HSE06 hybrid DFT gives the (Sn_{Si}–Sn_{Si}) defect complex in quartz (silicon dioxide) (P3_221) (charge -1, spin 1/2, about C1 symmetry, nucleus: Si with 4 O at 1.59 to 1.62 Å, 4.89 Å from the atom with the most spin) (remark: a lower, rearranged state exists; the isotropic part lacks core polarization) a principal ²⁹Si hyperfine value (smallest in size) of -21.0 MHz, a principal ²⁹Si hyperfine value (middle in size) of -21.1 MHz and a principal ²⁹Si hyperfine value (largest in size) of -25.2 MHz. HSE06 hybrid DFT predicts that Bi on Si's site next to Se on Si's site in diamond cubic Si (Fd-3m) (charge 0, spin 1/2, about C3v symmetry, nucleus: Si with 4 Si at 2.36 Å, 3.66 Å from the atom with the most spin, mean of 6 alike) (remark: probably depends on the cell's size; the isotropic part lacks core polarization) has a principal ²⁹Si hyperfine value (smallest in size) of -13.6 MHz, a principal ²⁹Si hyperfine value (middle in size) of -14.6 MHz and a principal ²⁹Si hyperfine value (largest in size) of -16.1 MHz. HSE06 hybrid DFT gives the (Si_{C}–Si_{C}) defect complex in 4H-silicon carbide (4H polytype, charge +1, spin 1/2, on the hexagonal site of C and the hexagonal site of C, about Cs symmetry, nucleus: Si with 4 C at 1.86 to 1.89 Å, 3.75 Å from the atom with the most spin, mean of 2 alike) (remark: the isotropic part lacks core polarization) a principal ²⁹Si hyperfine value (smallest in size) of -1.94 MHz, a principal ²⁹Si hyperfine value (middle in size) of -2.25 MHz and a principal ²⁹Si hyperfine value (largest in size) of -4.33 MHz. HSE06 hybrid DFT gives an Ir_{Si} center in beta-silicon nitride (charge -1, spin 1, about Cs symmetry, nucleus: Si with 4 N at 1.66 to 1.76 Å, 2.98 Å from the atom with the most spin, mean of 2 alike) (remark: the ground state is unsure; the isotropic part lacks core polarization) a principal ²⁹Si hyperfine value (smallest in size) of -6.51 MHz, a principal ²⁹Si hyperfine value (middle in size) of -8.40 MHz and a principal ²⁹Si hyperfine value (largest in size) of -8.54 MHz.